formula, case, functional, remark, result
SiHI2* on Si-terminated tetragonal WSi2(112) precovered with 14.5 Si*/nm², 1.24 nm² cell, rev-vdW-DF2, an adsorbed state may be short-lived; the search may have missed a lower arrangement of the layer, nearest-neighbour distance from adsorbate Si to surface Si 2.34 Å; maximum I-Si bond length within the adsorbate 2.50 Å; intramolecular Si–H bond length of the adsorbed species 1.49 Å
SiH3SiH2 adsorbed on Si-terminated tetragonal MoSi2(112) precovered with 3.6 (Cp) per nm², 1.65 nm² cell, rev-vdW-DF2, the search may have missed a lower arrangement of the layer, nearest-neighbour distance from adsorbate Si to surface Si 2.40 Å; maximum Si-H bond length within the adsorbate 1.50 Å; silicon–silicon bond length in the adsorbate 2.38 Å
SiCl adsorbed on Ru/Si-terminated CsCl-type RuSi(110) precovered with 14.4 Si per nm², 0.97 nm² cell, rev-vdW-DF2, the surface itself rearranges; an adsorbed state may be short-lived, nearest-neighbour distance from adsorbate Si to surface Si 2.27 Å; intramolecular Si–Cl bond length of the adsorbed species 2.08 Å
SiH3* on Si-terminated NbSi2(10-12) precovered with 13.7 Si*/nm², 1.53 nm² cell, rev-vdW-DF2, the layer has a lower arrangement that the search missed, nearest-neighbour distance from adsorbate Si to surface Si 2.35 Å; maximum Si-H bond length within the adsorbate 1.50 Å
cyclic CH(SiH)CHCHCHCH adsorbed on the Si-terminated HfSi(210) surface (lattice parameters b < c < a), -, rev-vdW-DF2, -, "nearest-neighbour distance from adsorbate Si to surface Si 2.34 Å; d_min(Si–Hf), adsorbate Si to surface Hf 2.62 Å; d_min(H–Hf), adsorbate H to surface Hf 2.17 Å; d_min(C–Hf), adsorbate C to surface Hf 2.80 Å; intramolecular Si–H bond length of the adsorbed species 1.62 Å; intramolecular Si–C bond length of the adsorbed species 1.98 Å"
"SiH3SiH2SiH2 adsorbed on the CH3CH(CH3)O-precovered, Si-terminated C54-TiSi2(111) surface (4.4 CH3CH(CH3)O/nm²)", 1.36 nm² cell, rev-vdW-DF2, "the surface itself rearranges; the layer rearranges into a higher form than its reference, and a lower one may exist; the layer has a lower arrangement that the search missed; the search may have missed a lower arrangement of the layer", nearest-neighbour distance from adsorbate Si to surface Si 2.39 Å; maximum Si-H bond length within the adsorbate 1.50 Å; longest intra-adsorbate Si-Si bond length 2.38 Å
atomic Si adsorbed on Ni/Si-terminated NiSi(111) precovered with 2.6 Si per nm², 1.16 nm² cell, rev-vdW-DF2, -, "nearest-neighbour distance from adsorbate Si to surface Si 2.51 Å; d_min(Si–Ni), adsorbate Si to surface Ni 2.51 Å"
SiH3SiH2 on Si-terminated Mo3Si(110) with 7.4 Br atoms per nm² preadsorbed, 1.35 nm² cell, rev-vdW-DF2, "the layer rearranges into a higher form than its reference, and a lower one may exist; an adsorbed state may be short-lived", "nearest-neighbour distance from adsorbate Si to surface Si 2.33 Å; d_min(Si–Mo), adsorbate Si to surface Mo 2.79 Å; d_min(H–Mo), adsorbate H to surface Mo 1.89 Å; maximum Si-H bond length within the adsorbate 1.61 Å; silicon–silicon bond length in the adsorbate 2.36 Å"
additional Si adatom on Ru(0001) already carrying 12.6 Si atoms/nm², 1.59 nm² cell, rev-vdW-DF2, the layer has a lower arrangement that the search missed; the search may have missed a lower arrangement of the layer, "nearest-neighbour distance from adsorbate Si to surface Si 2.35 Å; d_min(Si–Ru), adsorbate Si to surface Ru 2.78 Å"